Simulation summary

According to r2SCAN+rVV10 with HSE06 band edges, the cubic RbCl(100)/orthorhombic InBr(010) interface has a barrier height for holes going from RbCl to InBr of -2.87 eV and a barrier height for electrons going from InBr to RbCl of 2.11 eV.
According to r2SCAN+rVV10 with HSE06 band edges, F-43m GaAs(110) on I-42m Cu2CdGeSe4(001), fit 2 has a barrier height for holes going from GaAs to Cu₂CdGeSe₄ of -0.405 eV and a barrier height for electrons going from Cu₂CdGeSe₄ to GaAs of 0.0736 eV.
According to HSE06 + spin-orbit coupling, an InₓGa₁₋ₓSb (x = 0.125)/InₓAl₁₋ₓAs (x = 0.5625) heterostructure, pseudomorphic on GaSb(001) has a barrier height for electrons going from In₀.₁₂₅Ga₀.₈₇₅Sb to In₀.₅₆₂₅Al₀.₄₃₇₅As of -0.293 eV, a barrier height for holes going from In₀.₁₂₅Ga₀.₈₇₅Sb to In₀.₅₆₂₅Al₀.₄₃₇₅As of 0.727 eV, a computed band gap Eg of In₀.₁₂₅Ga₀.₈₇₅Sb of 0.453 eV and a computed band gap Eg of In₀.₅₆₂₅Al₀.₄₃₇₅As of 0.887 eV.
At the r2SCAN+rVV10 level, Fm-3m Ar(111) on P63/m Si3N4(0001) shows a work of separation of 0.146 J m⁻², a shortest nearest-neighbour distance across the interface of 3.45 angstrom and a dipole potential step across the interface of -0.172 eV.